| compound | space group | case | method | remark | result |
|---|---|---|---|---|---|
| hexagonal Ba1 Cd1 O1 Po1 | P63mc, no. 186 | - | TASK | - | computed bandgap 2.1 eV |
| YZn2Ga2 | I4/mmm | - | PBEsol | - | bulk modulus B0 86 GPa |
| Sb4GaNAs4 | I-4 | - | HSE06 | - | atomic volume 24 A^3/atom |
| rhombohedral Pd5 Si1 | R32, no. 155 | - | PBEsol | - | density of states N(E) averaged over approximately EF ± 0.2 eV 0.686 states/eV per atom |
| CsLi3Br4 | Pm-3m | - | LDA | - | θD from elastic constants 182.5 K |
| tetragonal Au1 Ba2 Cu1 O4 | P4/mmm, no. 123 | -3% biaxial strain in the (100) plane | PBEsol | without LO-TO splitting | maximum zone-center phonon frequency (no LO-TO splitting) 682 cm^-1 |
| tetragonal Nb1 Pd2 Ti1 | P4/mmm, no. 123 | - | r2SCAN | - | formation enthalpy -0.4 eV per atom |
| tetragonal Cu1 Sn1 Zr2 | P4/mmm, no. 123 | - | HSE06 | - | computed bandgap 0.0 eV |